First-principles data

Crystal, Space group, System, Method, Result
SmVO₄, "I4₁/amd, no. 141", temperature: 1200, "PET-OMat corrected by r²SCAN, by classical dynamics", "average linear CTE (300–1200 K, MD with a DFT-corrected MLIP) 6.0 ppm/K"
AlPO₄, "C2, no. 5", temperature: 1200, PET-MAD corrected by r²SCAN, "average linear CTE (300–1200 K, MD with a DFT-corrected MLIP) -2.9 ppm/K; α_max − α_min among the a, b and c axes (300 K to 1200 K, MD, DFT-corrected potential) 3.1 ppm/K; magnitude of the mean CLTE, 300 K to 1200 K 2.9 ppm/K"
Ba₃Al₄O₉, "C2, no. 5", temperature: 1200, PET-MAD corrected by r²SCAN, "average linear CTE (300–1200 K, MD with a DFT-corrected MLIP) 9.2 ppm/K; α_max − α_min among the a, b and c axes (300 K to 1200 K, MD, DFT-corrected potential) 9.8 ppm/K; magnitude of the mean CLTE, 300 K to 1200 K 9.2 ppm/K"
behierite (TaBO₄), -, temperature: 1200, PET-MAD corrected by r²SCAN, "average linear CTE (300–1200 K, MD with a DFT-corrected MLIP) 6.2 ppm/K; α_max − α_min among the a, b and c axes (300 K to 1200 K, MD, DFT-corrected potential) 1.3 ppm/K; magnitude of the mean CLTE, 300 K to 1200 K 6.2 ppm/K"
TbVO₄, "I4₁/amd, no. 141", -, "PET-OMat corrected by r²SCAN, by classical dynamics", "average linear CTE (300–1200 K, MD with a DFT-corrected MLIP) 6.2 ppm/K"
MgWO₄, "I4₁/amd, no. 141", temperature: 1200, "PET-MAD corrected by r²SCAN, by classical dynamics", "average linear CTE (300–1200 K, MD with a DFT-corrected MLIP) 17.3 ppm/K"
Nd2Si2O7, C2/m, temperature: 1200, PET-OMat corrected by r²SCAN, "average linear CTE (300–1200 K, MD with a DFT-corrected MLIP) 0.5 ppm/K; magnitude of the mean CLTE, 300 K to 1200 K 0.5 ppm/K"
t-LaVO₄, -, temperature: 1200, "PET-MAD corrected by r²SCAN, by classical dynamics", "average linear CTE (300–1200 K, MD with a DFT-corrected MLIP) 5.7 ppm/K"
Co₂V₄O₁₃, "C2/m, no. 12", temperature: 1200, PET-MAD corrected by r²SCAN+U, "average linear CTE (300–1200 K, MD with a DFT-corrected MLIP) 5.7 ppm/K; α_max − α_min among the a, b and c axes (300 K to 1200 K, MD, DFT-corrected potential) 7.7 ppm/K; magnitude of the mean CLTE, 300 K to 1200 K 5.7 ppm/K"
LiGaSi₂O₆, "Pma2, no. 28", temperature: 1200, PET-MAD corrected by r²SCAN, "average linear CTE (300–1200 K, MD with a DFT-corrected MLIP) 1.5 ppm/K; α_max − α_min among the a, b and c axes (300 K to 1200 K, MD, DFT-corrected potential) 7.6 ppm/K; magnitude of the mean CLTE, 300 K to 1200 K 1.5 ppm/K"